Calculated properties

Calculations on N at the asymmetric 31° grain boundary (-5 -3 4)/(-3 2 1) in θ-CuAl2 (most stable arrangement found, 3.63 solute atoms per nm²) with r2SCAN (remark: not checked against measurements; the solute changed the boundary's structure) yield a total segregation energy divided by the number of solute atoms (from the most stable site in bulk CuAl<sub>2</sub>, negative if bound) of -0.35 eV.